Calculated properties

An O atom (bonded to 1 In, 1 Ga and 1 Zn; 2.65 Å from the defect) at an O vacancy (charge 0; the missing O was bonded to 2 In, 1 Ga and 1 Zn; nearest metals Zn at 1.5 Å, Ga at 1.6 Å, In at 2.3 Å, In at 2.6 Å and Zn at 3.8 Å) in reduced-density amorphous InGaZnO$_4$ (ρ = 5.53 g cm⁻³) was studied in LAK on r²SCAN geometries (remark: such values missed their lab check; a learned potential made the glass), where its ¹⁷O quadrupolar coupling constant C_Q equals 4.29 MHz.